| formula | symmetry | system | method | remark | result |
|---|---|---|---|---|---|
| MoC | No. 187 | titanium replacing molybdenum, rich limits from the elemental reference phases or the onset of spontaneous vacancy formation, neglecting secondary compound phases | RPBE on r2SCAN geometries | not checked against measurements | solution energy of Ti under Mo-rich conditions, relative to bulk Ti 0.07 eV; solution energy of Ti under C-rich conditions, relative to bulk Ti -0.30 eV |
| single Ir impurity atom in a borosilicate glass of composition four B to 15 Si | - | in charge state +3, E_F = (E_VBM + E_CBM)/2, averaged over the most favourable site per cell | r²SCAN | not checked against measurements; the glass is a bond-switching model | heat of solution relative to bulk Ir 12.04 eV; solution energy relative to an isolated Ir atom 4.94 eV |
| CoSi | No. 198 | boron interstitial defect, lowest-energy site, B coordinated by 3 Si and 4 Co, referenced to α-rhombohedral B | r²SCAN | not checked against measurements | dissolution energy neglecting zero-point vibrations 2.96 eV |
| interstitial Co in amorphous Zn₂SiO₄ | - | in charge state +3, E_F = (E_VBM + E_CBM)/2, averaged over the most favourable site per cell | r2SCAN+rVV10 on r2SCAN geometries | not checked against measurements; a learned potential made the glass | heat of solution relative to bulk Co 0.67 eV; solution energy relative to an isolated Co atom -4.22 eV |
| IrSi | No. 62 | aluminum interstitial defect | optB86b-vdW on r2SCAN geometries | not checked against measurements | heat of solution of Al from bulk aluminum 1.16 eV |
| OsAl | Pm-3m | I trapped at a vacancy of Os, I next to 8 Al and 6 Os, including the vacancy's formation, I taken from I2 gas, removed Os referred to the pure element | r²SCAN | not checked against measurements | dissolution energy neglecting zero-point vibrations 4.50 eV; solution energy E_sol including zero-point energy 4.52 eV |
| non-crystalline Ta₃N₅ | - | one Ar atom, lowest-energy site in one cell, centered 2.61 Å from the nearest atom of the pristine glass, shortest contact Ar–N 2.70 Å | PBE0-D3(BJ) on r2SCAN+rVV10 geometries | not checked against measurements; a learned potential made the glass; bonds of the glass change | incorporation energy relative to the isolated gas species (negative if bound) 1.14 eV |
| IrO₂ | No. 136 | antimony replacing oxygen, rich limits from the elemental reference phases or the onset of spontaneous vacancy formation, neglecting secondary compound phases | optB86b-vdW on r2SCAN geometries | not checked against measurements | solution energy of Sb under Ir-rich conditions, relative to bulk Sb 5.93 eV; solution energy of Sb under O-rich conditions, relative to bulk Sb 7.35 eV |
| V₂AlC | No. 194 | tin interstitial defect | PBEsol on r2SCAN geometries | not checked against measurements; it pushes an atom of Al off its site | heat of solution of Sn from bulk tin 4.06 eV |
| interstitial Sn in amorphous Ta₂O₅ | - | in charge state +3, E_F = (E_VBM + E_CBM)/2, averaged over the most favourable site per cell | DD-PBE0 on r2SCAN geometries | not checked against measurements; a learned potential made the glass; the glass settled further in some cells | solution energy relative to an isolated Sn atom -3.74 eV |
| HfN | No. 225 | germanium replacing hafnium | RPBE on r2SCAN geometries | not checked against measurements | solution energy of Ge relative to bulk Ge and bulk Hf 4.76 eV |
| MoSi₂ | No. 139 | cobalt replacing molybdenum, rich limits from the elemental reference phases or the onset of spontaneous vacancy formation, neglecting secondary compound phases | RPBE on r2SCAN geometries | not checked against measurements; may not be converged with the cell's size | solution energy of Co under Mo-rich conditions, relative to bulk Co 1.77 eV; solution energy of Co under Si-rich conditions, relative to bulk Co 0.39 eV |
| Ti2AlC | P63/mmc | interstitial Li | optB86b-vdW on r2SCAN geometries | not checked against measurements; a structure wasn't relaxed in its final electronic state | heat of solution of Li from bulk lithium 1.09 eV |
| WN | No. 221 | rhenium replacing tungsten | optB86b-vdW on r2SCAN geometries | not checked against measurements | solution energy of Re relative to bulk Re and bulk W 0.75 eV |
| Ti₂N | No. 136 | zirconium replacing titanium, rich limits from the elemental reference phases or the onset of spontaneous vacancy formation, neglecting secondary compound phases | optB86b-vdW on r2SCAN geometries | not checked against measurements | solution energy of Zr under Ti-rich conditions, relative to bulk Zr 0.55 eV; solution energy of Zr under N-rich conditions, relative to bulk Zr -1.62 eV |
| MoN | No. 62 | zinc replacing molybdenum, rich limits from the elemental reference phases or the onset of spontaneous vacancy formation, neglecting secondary compound phases | PBEsol on r2SCAN geometries | not checked against measurements; the perfect host can distort, which makes this less sure | solution energy of Zn under Mo-rich conditions, relative to bulk Zn 1.54 eV; solution energy of Zn under N-rich conditions, relative to bulk Zn 0.47 eV |
| NiSi₂ | No. 225 | calcium replacing nickel, rich limits from the elemental reference phases or the onset of spontaneous vacancy formation, neglecting secondary compound phases | optB86b-vdW on r2SCAN geometries | not checked against measurements | solution energy of Ca under Ni-rich conditions, relative to bulk Ca 5.02 eV; solution energy of Ca under Si-rich conditions, relative to bulk Ca 4.03 eV |
| ScAl | No. 221 | cadmium replacing aluminum, rich limits from the elemental reference phases or the onset of spontaneous vacancy formation, neglecting secondary compound phases | PBEsol on r2SCAN geometries | not checked against measurements | solution energy of Cd under Sc-rich conditions, relative to bulk Cd -0.63 eV; solution energy of Cd under Al-rich conditions, relative to bulk Cd 0.31 eV |
| Zr | No. 194 | gallium on a lattice site | optB86b-vdW on r2SCAN geometries | not checked against measurements | heat of solution of Ga from bulk gallium -0.92 eV |
| Pd₂Si | No. 189 | cobalt replacing silicon, lowest-energy inequivalent site, rich limits bounded by the elemental phases or spontaneous vacancy formation, competing compounds not considered | optB86b-vdW on r2SCAN geometries | not checked against measurements | solution energy of Co under Pd-rich conditions, relative to bulk Co 0.60 eV; solution energy of Co under Si-rich conditions, relative to bulk Co 2.62 eV |
| a-SiOₓ (x = 1.75, Si₄₀O₇₀ model) | - | one HF molecule, lowest-energy site in one cell, centered 2.61 Å from the nearest atom of the pristine glass, shortest contact H–O 1.67 Å | rev-vdW-DF2 on r2SCAN+rVV10 geometries | not checked against measurements; the glass is a bond-switching model | incorporation energy relative to the isolated gas species (negative if bound) -0.57 eV |
| RuTi | No. 221 | calcium replacing titanium, rich limits from the elemental reference phases or the onset of spontaneous vacancy formation, neglecting secondary compound phases | r²SCAN | not checked against measurements; may not be converged with the cell's size | solution energy of Ca under Ru-rich conditions, relative to bulk Ca 1.30 eV; solution energy of Ca under Ti-rich conditions, relative to bulk Ca 3.00 eV |
| an extra Co atom in amorphous Y2Si2O7 | - | charge -1, Fermi level at mid-gap, mean over cells' lowest sites | r²SCAN | not checked against measurements; a learned potential made the glass; the glass settled further in some cells | heat of solution relative to bulk Co 3.71 eV; solution energy relative to an isolated Co atom -0.91 eV |
| TaC | No. 225 | vanadium interstitial defect | optB86b-vdW on r2SCAN geometries | not checked against measurements | heat of solution of V from bulk vanadium 7.64 eV |